Within DFT-PBEsol, Ru substituting for Ni in NiWO4 (P2/c) (1 in 4) (remark: not the ground state) is found to have a ΔE_sub of 0.71 eV.
Within MS-B86bl, the Sc(Y) defect in rocksalt YN (1 in 16) (remark: doubtful: it includes the strain energy of another functional's geometry) is found to have a ΔE_sub of 0.03 eV.
Within hybrid DFT (HSE06), the Mg(Au) defect in Na3AuO2 (P4_2/mnm, No. 136) (1 in 8) is found to have a ΔE_sub of -0.71 eV.
Within DFT (LDA), the Ge(Sb) defect in In3P2Sb (P2_1, No. 4) (1 in 4) (remark: doubtful) is found to have a ΔE_sub of 0.58 eV.
Within DFT-PBEsol, the Pd(Si) defect (site 3 of 3) in BaSi2 (Pnma, No. 62) (1 in 16) is found to have a ΔE_sub of 0.56 eV.
The La(Ca) defect in SrCaGaSi (Amm2, No. 38) (1 in 7) was studied in DFT (r2SCAN), where its ΔE_sub equals -0.29 eV.
The Sn(Pb) defect in Cs2PbCrCl6 (I4/m, No. 87) (1 in 4) was studied in MACE-MPA-0 (machine-learned potential), where its ΔE_sub equals 0.33 eV.
The Ga(Zn) defect in Ni4Cu3Zn (I4/mmm, No. 139) (1 in 4) was studied in r2SCAN+SOC, where its ΔE_sub equals -0.85 eV.
The Cl(O) defect (site 1 of 3) in Ba2CuSi2O7 (P-42_1m, No. 113) (1 in 28) was studied in hybrid DFT (HSE06), where its ΔE_sub equals 4.72 eV.
The Pt(Ir) defect (next to 8 Ir and 4 Ni) in Ir3Ni4 (I4/mmm, No. 139) (1 in 15) was studied in DFT-PBEsol, where its ΔE_sub equals 0.09 eV.
Within SevenNet-0 (machine-learned potential), the F(O) defect (4-fold site) in Ag2In2GeO6 (C2/m, No. 12) (1 in 18) is found to have a ΔE_sub of -0.46 eV.
Within DFT (r2SCAN), the Ir(Rh) defect in RhZn7 (Fm-3m, No. 225) (1 in 4) is found to have a ΔE_sub of 0.51 eV.
The Sn(Sb) defect in CdSb2O6 (P-31m, No. 162) (1 in 6) was studied in revTPSS, where its ΔE_sub equals 1.49 eV.
The La(W) defect in WAlO4 (Cmmm, No. 65) (1 in 4) was studied in PET-OMAD-S (machine-learned potential), where its ΔE_sub equals 0.53 eV.
Within optB88-vdW, the Ir(Co) defect in ZrCoNiSn (F-43m, No. 216) (1 in 8) (remark: doubtful: it includes the strain energy of another functional's geometry) is found to have a ΔE_sub of -0.44 eV.
Within hybrid DFT (HSE06), the Au(Hg) defect (site 2 of 2) in BeHg3Te4 (Amm2, No. 38) (1 in 12) is found to have a ΔE_sub of 0.82 eV.